Calculated properties

- HfN (Fm-3m), neutral vacancy on the N sublattice (VN), N chemical potential set to that of the pure element: RPBE on rescaled r2SCAN geometries (remark: not checked against measurements) formation enthalpy 2.5 eV
- dangling bond on a Si atom back-bonded to two Si atoms and one O atom near the HfO2/SiO2/Si(001) interface (model 2), 0.6 Å deep in Si, interface 4, bottom Si(001)/SiO2 interface: hybrid DFT (HSE06) (remark: one site in one model; this method failed its lab check) energy level above the valence band of silicon for a vertical change of charge state from -1 to 0 0.62 eV, ionic relaxation energy in charge state 0 after a vertical transition from charge state -1 0.51 eV, configuration coordinate displacement ΔQ for the 0/-1 transition 2.9 amu^½ Å
- IrH(PF3)4 adsorbate on IrSi(011) with Si termination, indexed with axes b < a < c: rev-vdW-DF2 ZPE change on adsorption 0.01 eV, adsorbate net charge from Bader charge analysis -0.79 e, ΔΦ upon adsorption (1 adsorbate per 1.57 nm²) 0.10 eV, ω_max of the adsorbate (harmonic) 2078 1/cm
- the reaction SiH3N(CH3)2* → SiH2N(CH3)2* + H* on Si-terminated TiSi(210) (axes b < c < a): RPBE//rev-vdW-DF2 ETS − EIS, with the adsorbed reactant as initial state 0.08 eV, transition-state level on the energy profile, with the gas-phase reactant as zero -0.33 eV
- bixbyite In2O3 (Ia-3), Al on In's site, on the In site with 6 O neighbours at a mean 2.18 Å, net spin 1 μB at charge +1 and 0 μB at charge 0, in a metastable form at charge +1: hybrid DFT (HSE06) (remark: such energies were too low in their lab check) Eem for electron capture at q = +1 (vertical, if radiative) 1.11 eV
- Cu + Os system (two neutral atoms in free space), vs. Ecm, classical scattering on the repulsive part of V(r), lowest state found: scalar-relativistic LDA (remark: not checked against measurements) diffusion cross section at 100 eV 4.16 Å², diffusion cross section at 300 eV 2.74 Å², diffusion cross section at 1000 eV 1.60 Å², diffusion cross section at 3000 eV 0.906 Å²
- (100)-oriented orthorhombic Hf0.5Zr0.5O2 on amorphous SiO2, O atom (bonded to 2 Si at 1.60 to 1.61 Å with an angle of 131°; 4.4 Å from the defect's centre; 2.0 Å into the amorphous SiO2 from the interface) at an O vacancy (charge +2; 0.7 Å into the amorphous SiO2 from the interface) in a stack: PBEsol ΔSCF on HSE06 geometries (remark: atoms' shifts narrowly missed their lab check; one small model of the interface; the alloy is an ordered stand-in; atoms move off their sites; includes this model's interface dipole; not converged with the cell's size) core-level O 1s binding-energy shift (relative to the mean line inside the orthorhombic Hf0.5Zr0.5O2 without the defect) 1.51 eV, initial-state part of the O 1s shift (relative to the mean line inside the orthorhombic Hf0.5Zr0.5O2 without the defect) 0.02 eV
- BN (P63mc), 1/3[-12-10](10-10) slip, cut between adjacent atomic planes with a spacing of 1.47 Å: DFT (r2SCAN) (remark: not checked against measurements) unstable stacking fault energy γ_usf with relaxation only normal to the slip plane 5782 mJ/m², normalized displacement at the GSFE curve maximum, with atoms relaxed only normal to the fault plane 0.5, theoretical shear strength from the maximum slope of the γ-surface slip path, with relaxation only perpendicular to the slip plane 91.83 GPa